Within r2SCAN meta-GGA, an O atom (bonded to 1 In, 2 Ga and 1 Zn; 3.91 Å from the defect) at interstitial H (charge -1; as H on metal; nearest metals Ga at 1.9 Å, In at 1.9 Å, Ga at 3.2 Å, Ga at 3.2 Å and Ga at 3.4 Å) in amorphous form of InGaZnO4 (remark: such values missed their lab check; a learned potential made the glass; usually not the lowest form at this charge; includes a lasting rearrangement of the glass) is found to have a ¹⁷O quadrupolar coupling constant C_Q of -2.19 MHz and an electric-field-gradient (EFG) asymmetry η of 0.54.

Within r2SCAN meta-GGA, an O atom (bonded to 2 Ga and 1 Zn at 1.85 to 1.90 Å) in amorphous phase of In-Ga-Zn-O with 1:3:6 cation stoichiometry (defect-free, quenched sample 4) (remark: such values missed their lab check; a learned potential made the glass) is found to have a ¹⁷O quadrupolar coupling constant C_Q of 4.65 MHz and an electric-field-gradient (EFG) asymmetry η of 0.64.